Calculated properties

Task: estimate the DFT (PBEsol) result for a (010)-oriented surface of HgZn2Se3 (mercury zinc selenide) (Cc, No. 9) (t_film = 6.2 Å).
Answer: CBM depth below vacuum 4.13 eV